First-principles data

## (110) Heusler FeCo<sub>2</sub>Ge surface in Fm-3m, cubic, t<sub>film</sub> = 4.0 Å
DFT (PBEsol) results
net spin moment: 1.26 μ_B/atom